DFT results

tetragonal Hf2TiCu2Zn5 (P4/mbm) was studied in r²SCAN, where its electrons per atom (filled shells, Hf 5d) equals 3.7, its band centre from the Fermi level (filled shells, Hf 5d) equals -2.29 eV, its electrons per atom (filled shells, Ti 3d) equals 3.2, its band centre from the Fermi level (filled shells, Ti 3d) equals -1.48 eV, its electrons per atom (filled shells, Cu 3d) equals 9.7 and its band centre from the Fermi level (filled shells, Cu 3d) equals -3.97 eV.

Within r²SCAN, YCoP (P63/mmc) is found to have an electrons per atom (filled shells, Y 4d) of 2.2, a band centre from the Fermi level (filled shells, Y 4d) of -2.52 eV, an electrons per atom (filled shells, Co 3d) of 8.0, a band centre from the Fermi level (filled shells, Co 3d) of -1.66 eV, an electrons per atom (filled shells, P 3p) of 3.8 and a band centre from the Fermi level (filled shells, P 3p) of -4.05 eV.

Within r²SCAN, tetragonal Ca2Ni4RhSb3 (P-4m2) is found to have an electrons per atom (filled shells, Sb 5p) of 4.0 and a band centre from the Fermi level (filled shells, Sb 5p) of -3.80 eV.

hexagonal LaPdZn (P-62m) was studied in r²SCAN, where its electrons per atom (filled shells, Zn 3d) equals 10 and its band centre from the Fermi level (filled shells, Zn 3d) equals -7.22 eV.

Within r²SCAN+rVV10, CoZnSb6 (C2/m) is found to have an electrons per atom (filled shells, Sb 5p) of 3.4 and a band centre from the Fermi level (filled shells, Sb 5p) of -3.24 eV.

triclinic C16H18Cl2O2Sn (P-1) was studied in r²SCAN+rVV10, where its electrons per atom (filled shells, Sn 5s) equals 1.1, its band centre from the valence band top (filled shells, Sn 5s) equals -7.37 eV, its electrons per atom (filled shells, Sn 5p) equals 1.2, its band centre from the valence band top (filled shells, Sn 5p) equals -3.55 eV, its electrons per atom (filled shells, H 1s) equals 0.7 and its band centre from the valence band top (filled shells, H 1s) equals -5.49 eV.

Within r²SCAN, IrNb3S6 (P6322) is found to have an electrons per atom (filled shells, Ir 5d) of 7.6, a band centre from the Fermi level (filled shells, Ir 5d) of -3.87 eV, an electrons per atom (filled shells, Nb 4d) of 4.2, a band centre from the Fermi level (filled shells, Nb 4d) of -3.67 eV, an electrons per atom (filled shells, S 3p) of 4.4 and a band centre from the Fermi level (filled shells, S 3p) of -4.74 eV.

monoclinic C8H14O5 (P21) was studied in r²SCAN+rVV10, where its electrons per atom (filled shells, C 2p) equals 2.6, its band centre from the valence band top (filled shells, C 2p) equals -5.26 eV, its electrons per atom (filled shells, H 1s) equals 0.7, its band centre from the valence band top (filled shells, H 1s) equals -5.21 eV, its electrons per atom (filled shells, O 2p) equals 4.4 and its band centre from the valence band top (filled shells, O 2p) equals -3.62 eV.

trigonal RaCd2Sb2 (P-3m1) was studied in r²SCAN+rVV10, where its electrons per atom (filled shells, Cd 4d) equals 10, its band centre from the valence band top (filled shells, Cd 4d) equals -8.97 eV, its electrons per atom (filled shells, Sb 5s) equals 1.8, its band centre from the valence band top (filled shells, Sb 5s) equals -9.05 eV, its electrons per atom (filled shells, Sb 5p) equals 4.7 and its band centre from the valence band top (filled shells, Sb 5p) equals -2.09 eV.

Within r²SCAN+rVV10, C24H42As2Br2Pd (P-1) is found to have an electrons per atom (filled shells, H 1s) of 0.6, a band centre from the valence band top (filled shells, H 1s) of -4.97 eV, an electrons per atom (filled shells, Br 4p) of 5.5 and a band centre from the valence band top (filled shells, Br 4p) of -1.53 eV.

Within r²SCAN, orthorhombic MgInGaS4 (Imma) is found to have an electrons per atom (filled shells, S 3p) of 4.9 and a band centre from the valence band top (filled shells, S 3p) of -2.06 eV.

Within r²SCAN+rVV10, triclinic C12H16BrNO3 (P-1) is found to have an electrons per atom (filled shells, N 2p) of 3.5, a band centre from the valence band top (filled shells, N 2p) of -5.36 eV, an electrons per atom (filled shells, Br 4p) of 5.1 and a band centre from the valence band top (filled shells, Br 4p) of -1.45 eV.

Within r²SCAN, MgRh6Ga5 (Immm) is found to have an electrons per atom (filled shells, Rh 4d) of 8.5, a band centre from the Fermi level (filled shells, Rh 4d) of -3.01 eV, an electrons per atom (filled shells, Ga 4s) of 1.0, a band centre from the Fermi level (filled shells, Ga 4s) of -8.03 eV, an electrons per atom (filled shells, Ga 4p) of 2.1 and a band centre from the Fermi level (filled shells, Ga 4p) of -4.56 eV.

Within r²SCAN, rhombohedral InNb3(PO4)6 (R3) is found to have an electrons per atom (filled shells, P 3p) of 1.0, a band centre from the valence band top (filled shells, P 3p) of -5.03 eV, an electrons per atom (filled shells, O 2p) of 5.0 and a band centre from the valence band top (filled shells, O 2p) of -2.78 eV.

tetragonal CaMgRu2Ge2 (P4mm) was studied in r²SCAN, where its electrons per atom (filled shells, Ru 4d) equals 7.7, its band centre from the Fermi level (filled shells, Ru 4d) equals -2.07 eV, its electrons per atom (filled shells, Ge 4s) equals 1.5, its band centre from the Fermi level (filled shells, Ge 4s) equals -8.90 eV, its electrons per atom (filled shells, Ge 4p) equals 3.2 and its band centre from the Fermi level (filled shells, Ge 4p) equals -3.05 eV.

Within r²SCAN+rVV10, monoclinic C8H7NO6 (P21/m) is found to have an electrons per atom (filled shells, N 2p) of 3.3 and a band centre from the valence band top (filled shells, N 2p) of -6.35 eV.